1. amorphous-phase InGaZnO4, O atom (bonded to 1 Ga and 2 Zn; 2.00 Å from the defect) at interstitial H (charge +1; as a hydroxyl; nearest metals Ga at 2.5 Å, Ga at 2.6 Å, In at 2.6 Å, Ga at 2.9 Å and Zn at 3.1 Å): LAK on r²SCAN geometries (remark: such values missed their lab check; a learned potential made the glass) ¹⁷O C_Q 3.94 MHz